compound  symmetry  functional  mean hole mass [mₑ]  expt.
Se5S  P2/c  r²SCAN, averaged at 300 K  0.27  -
herzenbergite (SnS)  -  r²SCAN+rVV10, averaged at 300 K  0.48  hole mass = 0.95 m_e (orthorhombic, density-of-states)